Calculated properties

Compound  Space group  Theory  ⟨mh*⟩ [m0]  Electron density-of-states effective mass [m0]  Electron effective mass in the lightest direction [m0]  Electron effective mass in the heaviest direction [m0]  Energy separation to the next conduction band at the CBM [eV]  Density of states effective mass of holes mdh [m0]
Mg4ScPS4  P42/m  a calculation of effective masses (r2SCAN on HSE06's structure, without spin-orbit coupling)  0.55  1.70  0.36  9.25  0.25  2.02